{"formula": "cobalt metal", "sg": "P6₃/mmc", "case": "under uniaxial tension along [101̄1], all other stress components relaxed", "xc": "r²SCAN", "true stress at 1% elongation [GPa]": 1.58, "true stress at 2.5% elongation [GPa]": 4.29, "true stress at 3.8% elongation [GPa]": 6.16, "true stress at 4.4% elongation [GPa]": 6.92, "true stress at 5% elongation [GPa]": 7.60, "true stress at 5.6% elongation [GPa]": 8.03}